Q: What does r2SCAN meta-GGA give for a Ga atom (bonded to 4 O; 2.90 Å from the defect) at interstitial H (charge +1; as a hydroxyl; nearest metals Ga at 2.4 Å, Ga at 2.5 Å, Ga at 2.9 Å, Ga at 3.0 Å and Ga at 3.0 Å) in a-GaZnO (Ga:Zn = 5:1) (remark: not checked against measurements; a learned potential made the glass; without the cell's charged background, about 0.2 eV higher per unit of positive charge; with the core hole its sign may differ)?
A: The initial-state ΔBE(Ga 1s) vs. the Ga mean in the defect-free film is -0.37 eV and the initial-state chemical shift of the Ga 1s XPS binding energy from the same atom's defect-free value is -0.10 eV.

Task: estimate the r2SCAN meta-GGA result for a Ga atom (bonded to 5 O; to 4 O without the defect; 2.39 Å from the defect) at interstitial H (charge -1; as a hydroxyl; nearest metals Ga at 2.4 Å, Ga at 2.5 Å, Ga at 2.8 Å, Ga at 3.0 Å and Ga at 3.0 Å) in Ga2O3 with an amorphous structure (remark: not checked against measurements; a learned potential made the glass; metals trap two of the electrons; includes a lasting rearrangement of the glass; without the cell's charged background, about 0.2 eV higher per unit of positive charge; with the core hole its sign may differ).
Answer: initial-state ΔBE(Ga 1s) vs. the Ga mean in the defect-free film -0.24 eV and initial-state chemical shift of the Ga 1s XPS binding energy from the same atom's defect-free value -0.41 eV